First-principles data

[DFT-LDA] Pb3GeO (Imma) (remark: doubtful): density of states within about 0.2 eV of the Fermi level = 0.259 states/eV per atom
[DFT-LDA] cubic Cr2Co (Fd-3m), -1.5% biaxial strain in (111), no Poisson relaxation: energy relative to the unstrained cell = 9.988 meV/atom, mean in-plane stress, positive in tension = -9.962 GPa
[DFT-LDA] trigonal MgCdZn4Te6 (P3m1): hole mass (harmonic mean over directions) = 0.260 m_e
[DFT (PBEsol)] cubic NbRhSn (F-43m) (remark: without LO-TO splitting): highest zone-center phonon = 225 cm-1